zinc-blende GaSb (space group F-43m), neutral Ga-on-Sb antisite, 32-atom cell, Sb-rich
functional: MACE-MPA-0 (machine-learned potential)
defect formation energy: 1.08 eV

VW3N4 (space group Pmm2, #25), neutral W vacancy (site 2 of 3), 32 atoms per supercell, pure elements as reference
functional: AM05
remark: doubtful: it includes the strain energy of another functional's geometry
defect formation energy: -1.30 eV

TiCoAl5 (space group P4/mmm), neutral Ti vacancy, 28-atom cell, from the pure elements
functional: SCAN
remark: doubtful: it includes the strain energy of another functional's geometry
defect formation energy: 1.67 eV

ordered PbS0.625Se0.375 (space group Pm, #6), neutral Pb vacancy (site 1 of 8), 32 atoms per supercell, pure elements as reference
functional: DFT (r2SCAN)
defect formation energy: 2.55 eV